Calculated properties

According to DD-r2SCAN, C on Si's site next to C on Si's site in β-Si3N4 (P63/m) (net spin 1 μB at charge -1 and 0 μB at charge -2, in a metastable form at charge -1) (remark: one charge is never the lowest (negative U); such barriers missed their lab check, and real ones can be far lower) has a Marcus capture barrier (hole capture at charge -2) of 0.33 eV. According to LAK on r2SCAN geometries, an In atom (bonded to 5 O; to 6 O without the defect; 2.62 Å from the defect) at an O vacancy holding one H (charge +1; as H on metal; the missing O was bonded to 4 In; nearest metals In at 2.0 Å, In at 2.4 Å, In at 2.5 Å, In at 2.6 Å and In at 3.4 Å) in amorphous In2O3 (remark: such values missed their lab check, which had only other elements; a learned potential made the glass) has a quadrupole coupling C_Q of ¹¹⁵In of 163 MHz.